DFT results

We ran HSE06+D3(BJ) on monoclinic SrCa3S2Cl4 (Pm, no. 6) and found that its computed band-gap energy is 4.75 eV.
We ran PET-OMat-S (machine-learned potential) on the (100) surface of NiSeO3 (Pnma) (11.7 Å film) (remark: not the ground state) and found that its surface energy γ is 0.56 J m-2.
We ran DFT-LDA on cubic MnFe2Ge (1 1 0) (F-43m, no. 216) (7.9 Å film) and found that its N(E) within ~0.2 eV of EF is 1.271 states/eV per atom, its DOS spin polarization near EF is 10.44 % and its maximum spin magnetic moment on a single atom is 2.625 μB.
When orthorhombic Co4InAl3 (Pmmm, no. 47) is calculated with BEEF-vdW, the N(E) within ~0.4 eV of EF is 0.584 states/eV per atom.
We ran DFT (PBEsol) on AgIn2SbTe2 (Cmc21) and found that its volume is 33.9 Å3/atom.
We ran DFT (PBEsol) on tetragonal LaPd4Sn2 (I4/mcm, no. 140) and found that its N(E) within ~0.4 eV of EF is 0.474 states/eV per atom.
When the (111) surface of Ra2Sn (Fm-3m) (19.6 Å film) is calculated with HSEsol (remark: doubtful: it includes the strain energy of another functional's geometry), the surface energy γ is 0.32 J m-2.
When rhombohedral BaCu4As2 (R-3m, no. 166) is calculated with DFT (PBEsol), the formation energy from the elements is -0.35 eV/atom.
We ran r²SCAN-L on zirconium on the titanium site (site 1 of 2) in hexagonal Ti4BiN2S (P-6m2, no. 187) (1 in 16) and found that its N(E) within ~0.4 eV of EF is 0.529 states/eV per atom.
We ran r2SCAN meta-GGA on orthorhombic SrCa5Ni3Si9 (Amm2, no. 38) and found that its N(E) within ~0.4 eV of EF is 0.319 states/eV per atom and its mixing enthalpy with respect to P-62m Ca2NiSi3 and P-62m Sr2NiSi3 is 14.13 meV/atom.
When sodium on the tantalum site in orthorhombic Ta2O5 (Cmmm, no. 65) (1 in 8) is calculated with r2SCAN meta-GGA, the cell parameter a is 3.875 Å, the unit-cell edge length b is 13.13 Å, the lattice parameter c is 3.865 Å, the mean distance between the dopant and its 6 nearest neighbours is 2.304 Å and the volume change per atom is 1.448 %.
When rhenium on the cobalt site (12-fold site) in hexagonal Co2Al5 (P63/mmc, no. 194) (1 in 8) is calculated with DFT-LDA (remark: doubtful: it includes the strain energy of another functional's geometry), the ΔE_sub is 1.22 eV.
We ran r2SCAN meta-GGA on monoclinic InGaAl8As8Sb2 (C2, no. 5) and found that its computed band-gap energy is 1.21 eV.
When cadmium on the aluminum site in tetragonal Ba3AlO5 (I4/mcm, no. 140) (1 in 8) is calculated with PET-OMAD-S (machine-learned potential), the ΔE_sub is 7.29 eV.
We ran DFT (PBEsol) on triclinic Cs6Na3Ir3O2Cl16 (P1, no. 1) (middle pair) and found that its computed highest occupied to lowest unoccupied eigenvalue gap is 0.091 eV.
We ran DFT (PBEsol) on monoclinic Sr4AsPClBr (P2/m, no. 10) and found that its volume is 30.5 Å3/atom.
We ran HISS on chlorine on the phosphorus site in chalcopyrite MgSiP2 (1 in 32) and found that its computed maximum gap around the Fermi energy is 1.395 eV. In experiments on undoped MgSiP2 (chalcopyrite, I-42d), the band gap is 2.03 eV.
When a neutral missing platinum atom in cubic Ta6PtSn (Pm-3, no. 200) (32-atom cell, from the pure elements) is calculated with LAK (remark: doubtful: it includes the strain energy of another functional's geometry), the defect formation enthalpy ΔHf is 5.45 eV.
We ran r2SCAN meta-GGA on monoclinic La2WMoC3 (0 1 0) (Cm, no. 8) (8.5 Å film) and found that its N(E) within ~0.2 eV of EF is 0.468 states/eV per atom.
When the (110) surface of Pd3Te2 (Cmcm) (14.8 Å film) is calculated with r2SCAN meta-GGA, the ⟨dNN⟩ is 2.655 Å, the z_max − z_min of the slab's atomic positions is 13.60 Å and the minimum interatomic distance is 2.558 Å.
We ran optB86b-vdW on trigonal KCdSbCl6 (11-20) (P312, no. 149) (13.7 Å film) (remark: doubtful: it includes the strain energy of another functional's geometry) and found that its surface energy γ is 0.26 J m-2.
We ran MS0 on Zr substituting for W in W3Ru (Pm-3n) (1 in 24) and found that its N(E) within ~0.4 eV of EF is 0.918 states/eV per atom.
We ran r²SCAN+rVV10 on a sheet of monoclinic NiNb2S6 (C2/m, no. 12) (1 layer) and found that its cleavage energy is 0.35 J m-2.
When tetragonal Ga2SiSe (I-42d, no. 122) is calculated with r2SCAN meta-GGA, the volume is 23.1 Å3/atom.